Simulation summary

[r2SCAN meta-GGA] amorphous InGaZnO4 with a low mass density of 5.53 g cm⁻³, O atom (bonded to 2 In and 1 Ga at 1.83 to 2.11 Å), defect-free, quenched sample 7 (remark: such values missed their lab check; a learned potential made the glass): C_Q (e²qQ/h) of ¹⁷O = 4.62 MHz, asymmetry parameter of the nuclear quadrupole interaction = 0.27